| Compound | Case | Theory | Remark | Energy relative to AbC AbbA stacking [meV per unit cell] | d_int (distance between the layers' facing atomic planes) [Å] | Change in electrostatic potential from the bottom vacuum to the top vacuum [mV] |
|---|---|---|---|---|---|---|
| bilayer of GaSe-type GaInSe2 (Se-In-Ga-Se from the bottom) on SnSe2 with its upper layer shifted 7/12 of the cell's long diagonal from AbC CaaC stacking | bottom-up site labels, anion sites upper case, layers lattice-matched by strain, AbC AbbA located at 1/3 | r2SCAN+rVV10 | not checked against measurements | 9.50 | 3.243 | 311.7 |